1. VHfS<sub>4</sub> (P2<sub>1</sub>/c, No. 14): PBEsol ρ<sub>calc</sub> 5.317 g cm⁻³, mean nearest-neighbour (NN) spacing 2.351 Å, unit-cell parameter a 6.404 Å, lattice parameter b 6.087 Å, lattice parameter c 6.323 Å, conventional unit-cell parameter β 115.0 deg
2. B2 YZn: PBEsol ρ<sub>calc</sub> 5.874 g cm⁻³, mean nearest-neighbour (NN) spacing 3.048 Å, unit-cell parameter a 3.520 Å, average of the 8 shortest interatomic distances from the Zn site 3.048 Å [measured: a = 3.558 Å (β' (ordered beta-brass type), single crystal, 4.2 K, X-ray diffraction)]
3. ReSn2S6 (#164): rVV10 ρ<sub>calc</sub> 5.207 g cm⁻³, mean nearest-neighbour (NN) spacing 2.552 Å, unit-cell parameter a 3.636 Å, lattice parameter c 17.15 Å, average of the 6 shortest interatomic distances from the Re site 2.467 Å
4. ZrMgN<sub>2</sub> (R-3m, No. 166): PBE ρ<sub>calc</sub> 5.141 g cm⁻³, mean nearest-neighbour (NN) spacing 2.247 Å, unit-cell parameter a 3.225 Å, lattice parameter c 15.44 Å, average of the 6 shortest interatomic distances from the Mg site 2.298 Å
5. InB<sub>5</sub>N<sub>6</sub> (P3m1, No. 156): PBE+D3(BJ) ρ<sub>calc</sub> 3.285 g cm⁻³, mean nearest-neighbour (NN) spacing 1.623 Å, unit-cell parameter a 2.550 Å, lattice parameter c 22.70 Å, average of the 3 shortest interatomic distances from the In site 2.374 Å
6. CrNbCN (P3m1, No. 156): PBE ρ<sub>calc</sub> 7.229 g cm⁻³, mean nearest-neighbour (NN) spacing 2.105 Å, unit-cell parameter a 2.868 Å, lattice parameter c 5.512 Å, average of the 6 shortest interatomic distances from the Cr site 2.077 Å
7. CoFeMn<sub>2</sub> (P4/mmm, No. 123): PBEsol ρ<sub>calc</sub> 8.613 g cm⁻³, mean nearest-neighbour (NN) spacing 2.408 Å, unit-cell parameter a 2.784 Å, lattice parameter c 5.587 Å, average of the 8 shortest interatomic distances from the Co site 2.426 Å
8. TiZrSr<sub>2</sub>O<sub>6</sub> (P4/mmm, No. 123): PBE ρ<sub>calc</sub> 5.063 g cm⁻³, mean nearest-neighbour (NN) spacing 2.157 Å, unit-cell parameter a 4.079 Å, lattice parameter c 8.088 Å, average of the 6 shortest interatomic distances from the Ti site 2.002 Å
9. BiScO3 (R3m): PBEsol ρ<sub>calc</sub> 6.936 g cm⁻³, mean nearest-neighbour (NN) spacing 2.048 Å, unit-cell parameter a 5.815 Å, lattice parameter c 7.405 Å, average of the 6 shortest interatomic distances from the Sc site 2.109 Å
10. Sn<sub>4</sub>Li<sub>3</sub>Pt (P2/m, No. 10): PBEsol ρ<sub>calc</sub> 6.725 g cm⁻³, mean nearest-neighbour (NN) spacing 2.678 Å, unit-cell parameter a 5.312 Å, lattice parameter b 4.424 Å, lattice parameter c 7.264 Å, conventional unit-cell parameter β 92.24 deg
11. AlInN<sub>2</sub> (Pna2<sub>1</sub>, No. 33): r²SCAN ρ<sub>calc</sub> 5.539 g cm⁻³, mean nearest-neighbour (NN) spacing 1.954 Å, unit-cell parameter a 5.715 Å, lattice parameter b 6.647 Å, lattice parameter c 5.361 Å, shortest In–X distance (X any atom) 2.152 Å
12. GeGa<sub>2</sub>Te<sub>4</sub> (I-4m2, No. 119): PBEsol ρ<sub>calc</sub> 6.468 g cm⁻³, mean nearest-neighbour (NN) spacing 2.793 Å, unit-cell parameter a 5.738 Å, lattice parameter c 11.27 Å, average of the 6 shortest interatomic distances from the Ga site 2.841 Å
13. hcp copper: PBEsol ρ<sub>calc</sub> 9.282 g cm⁻³, mean nearest-neighbour (NN) spacing 2.524 Å, unit-cell parameter a 2.524 Å, lattice parameter c 4.121 Å, average of the 12 shortest interatomic distances from the Cu site 2.524 Å [measured: Cu (Fm-3m): density = 8900 kg/m³ (300 K)]
14. InAgAu (P6<sub>3</sub>/mmc, No. 194): PBEsol ρ<sub>calc</sub> 12.63 g cm⁻³, mean nearest-neighbour (NN) spacing 2.769 Å, unit-cell parameter a 4.738 Å, lattice parameter c 5.675 Å, average of the 11 shortest interatomic distances from the Ag site 2.943 Å
15. Co3Cu (Cmmm): PBEsol ρ<sub>calc</sub> 9.404 g cm⁻³, mean nearest-neighbour (NN) spacing 2.462 Å, unit-cell parameter a 4.926 Å, lattice parameter b 6.998 Å, lattice parameter c 2.462 Å, average of the 12 shortest interatomic distances from the Co site 2.466 Å
16. CrMnSe2 (P4/mmm): PBE ρ<sub>calc</sub> 5.703 g cm⁻³, mean nearest-neighbour (NN) spacing 2.677 Å, unit-cell parameter a 3.786 Å, lattice parameter c 5.381 Å, average of the 6 shortest interatomic distances from the Se site 2.682 Å